At the r2SCAN+D4 level, LuBaO<sub>6</sub>I (P312) shows a volume of 16.4 Å³/atom.